r2SCAN run on Pd2CuSn in Fm-3m, at 4 GPa finished: volume = 15 Å³/atom
HISS run on Rh8Ge in I4/mmm, (110) biaxial strain, ε = -3% finished: computed band gap = 0.0 eV
PBEsol run on UFeGa5 in P4/mmm, uniaxial strain ∥ [110]: +1% finished: mean transverse strain = -0.247 %
BLYP run on Nb2Mo2CN3 in P3m1, +2.4% uniaxial strain along [0001], other dimensions held finished: density of states within about 0.2 eV of the Fermi level = 0.386 states/eV per atom
Stillinger-Weber (force field) run on Hg4ZnSeTe4 in I-4m2, (001) biaxial strain, ε = +1% finished: energy relative to the unstrained cell = 1.088 meV/atom, mean in-plane stress, positive in tension = 0.550 GPa
r2SCAN run on FeRuPt4Ni4 in P4mm, (110) in-plane biaxial strain of +1.5%, no out-of-plane cell relaxation finished: net moment = 0.8 μB/atom
MACE-MPA-0 (machine-learned potential) run on Sc4HfCd5 in P4/mmm finished: bulk modulus = 71 GPa
PET-OMat-S (machine-learned potential) run on Al4GaNP4 in Imm2, -1% uniaxial strain along [001] finished: energy relative to the unstrained cell = 0.473 meV/atom, uniaxial stress, positive in tension = -0.819 GPa
PBEsol run on NaMnAsO4 in I-4 finished: mean electron mass = 0.41 m_e
PBEsol run on Co5Al in Amm2, ISPIN = 1 (remark: doubtful) finished: lattice constant c = 12.69 Å
PBEsol run on Ta4Pd in I4/m, at p = 5 GPa finished: volume = 17 Å³/atom
B3PW91 run on Pb3ZnS4 in P4/mmm finished: computed smallest direct gap = 1.256 eV
WC run on Hf3Ta2WN6 in P3m1, +3% uniaxial strain along [11-20], other dimensions held finished: computed band gap = 0.0 eV
PBEsol+DMFT run on Nb2Sn3S2Se8 in P3m1 finished: largest lasting moment of a d shell in the paramagnet = 0.318 μB, largest instantaneous moment of a d shell = 1.719 μB, mass enhancement of the quasiparticles = 1.210
r2SCAN+D3(BJ) run on CdClI in P21/m, uniaxial strain ∥ [001]: +2.4% finished: mean electron mass = 0.32 m_e
HSE06 run on In2Ga4AlSb7 in R3m, (11-20) biaxial strain, ε = +1.5% finished: computed smallest direct gap = 0.230 eV
rVV10 run on C12H4F4Cl2Se2 in P-1, -1% uniaxial strain along [010] finished: volume = 13 Å³/atom
r2SCAN run on Ag2Si3 in P-3m1, lattice parameters set to Pt2Si3 values finished: mean distance to the nearest neighbour = 2.493 Å, mean distance from the Ag site to its 7 nearest neighbours = 2.562 Å
PET-OMat-S (machine-learned potential) run on NaAlSi in P4/nmm, (001) biaxial strain, ε = +2% finished: lowest optical phonon at the zone centre (negative if imaginary) = 110.4 cm⁻¹
PBEsol run on Na2NiO3 in C2/m finished: volume = 10 Å³/atom
HSE06 run on Rb3SbF6 in R3 (remark: doubtful) finished: hole mass (harmonic mean over directions) = 6.840 m_e
sX-LDA run on ZnGeP2 in Fdd2 finished: computed band gap = 1.6 eV; vs observed: ZnGeP2 (I-42d): band gap = 2.1 eV (single crystal, 300 K)
PBEsol run on CoPd3Ni in Cm finished: density of states within about 0.2 eV of the Fermi level = 1.194 states/eV per atom, spin polarisation near the Fermi level = -76.09 %, largest spin moment on one atom = 2.009 μB
r2SCAN run on Sc4RuCo in I422, at p = 6 GPa finished: lattice constant a = 6.197 Å, lattice constant c = 5.660 Å, density = 5.192 g/cm³, mean distance to the nearest neighbour = 2.686 Å, shortest distance from Sc to its first shell of neighbours = 2.686 Å, longest distance from Sc to its first shell of neighbours = 2.686 Å